DFT results

(100)-oriented tetragonal Ir<sub>5</sub>Rh<sub>4</sub> surface (I4/mmm, No. 139), 4.0 Å film by r2SCAN+SOC → electronic density of states near the Fermi level (within about 0.2 eV) 1.615 states/eV per atom
trigonal Ag<sub>3</sub>In<sub>6</sub>Ni (P3m1, No. 156), V<sub>In</sub><sup>0</sup> center (next to 2 Ag, 6 In and 3 Ni), 30-atom cell, from the pure elements by WC (remark: doubtful: it includes the strain energy of another functional's geometry) → formation enthalpy 0.22 eV
orthorhombic Ca<sub>2</sub>Se<sub>4</sub>Sn (Cmmm, No. 65), V<sub>Se</sub><sup>0</sup> center (4-fold site), 28-atom cell, from the pure elements by PET-MAD-S 1.6 (machine-learned potential) → formation enthalpy 1.83 eV
antiperovskite OSnSr<sub>3</sub>, As<sub>Sn</sub> center, 1 in 7 by DFT (r2SCAN) → lattice constant a 5.125 angstrom, avg. dopant–NN distance (12 neighbors) 3.622 angstrom, volume change per atom -1.220 %
Sn7Ge9 (P3m1), neutral Sn vacancy (site 7 of 7), 48-atom cell, Ge-rich by DFT (r2SCAN) (remark: doubtful) → formation enthalpy 2.09 eV
hexagonal AuCuGa<sub>2</sub>O<sub>4</sub> (P-6m2, No. 187), Ni<sub>Cu</sub> center, 1 in 4 by LDA+U → net μ<sub>spin</sub> per cell 1.003 μB, maximum local spin moment 0.845 μB
(010)-oriented orthorhombic AuKSe surface (Cmcm, No. 63), 12.2 Å film by DFT (PBEsol) → electron affinity χ 2.53 eV
Fr<sub>2</sub>I<sub>4</sub>Sn, (100)-oriented film, about 9 Å thick (on the ordered crystal's own axes), with Br for the outermost I by DFT (PBEsol) → mean NN distance 3.253 angstrom, thickness between the outermost atoms 5.911 angstrom, substituent–host nearest-neighbor distance in the film 2.935 angstrom